According to HSE06+D3(BJ), monoclinic Fe2Ta2TeSe5 in Pm, monoclinic (remark: not the ground state) has a V/N of 21 Å³ per atom.

At the HSE06+D3(BJ) level, rhombohedral Bi2S2Se in R-3m, rhombohedral (+1.6% uniaxial strain along [1-100], other dimensions held) (remark: without LO-TO splitting) shows a highest phonon wavenumber at q = 0 (without LO–TO splitting) of 268 cm^-1.

At the HISS level, Co2CuAl in Fmmm (remark: doubtful: the cell isn't fully relaxed) shows a V/N of 13 Å³ per atom.

At the HSE06 level, triclinic Al3GaPAs2Sb in P1, triclinic shows a highest Gamma-point phonon wavenumber of the calculated cell of 401.7 cm^-1 and an enthalpy of mixing ΔH_mix from the I-4 end members Ga4PAs2Sb and Al4PAs2Sb of 2.221 meV atom⁻¹.

According to PET-OMAD-S (machine-learned potential), tetragonal Pb4SnS5 in I4/mmm, tetragonal has a formation energy per atom of -0.5 eV atom⁻¹.

At the LAK level, rhombohedral CaInSI in R3m, rhombohedral shows a theoretical electronic band gap of 2.2 eV.

According to r2SCAN+D4, tetragonal Cs2TlCl5 in I4mm, tetragonal has a static ε_r of 6.

At the HSE06 level, orthorhombic Sc2AlN3 in Immm, orthorhombic (+1.2% uniaxial strain along [010]) shows a first-shell Al bond distance (max.) of 2.243 Å and an avg. transverse strain ε_T of -0.282 %.

According to r2SCAN, Cu2InGaTe4 in I-4 (+0.75% biaxial strain in the (110) plane) has a strain energy of 0.996 meV atom⁻¹ and a direction-averaged in-plane stress σ_ip (positive for tension) of 0.734 GPa.

According to r2SCAN, cubic HfPtSi in F-43m, cubic (remark: without LO-TO splitting) has a highest phonon wavenumber at q = 0 (without LO–TO splitting) of 262 cm^-1.

At the HSE06 level, rhombohedral InGa4P2As3 in R3m, rhombohedral (+2.4% biaxial strain in the (0001) plane) shows a lowest zone-center optical phonon frequency (negative if imaginary) of 44.83 cm^-1.

At the PBEsol level, tetragonal CaSnS2 in P4/nmm, tetragonal (started as Pmn21) shows a formation energy per atom of -1.3 eV atom⁻¹.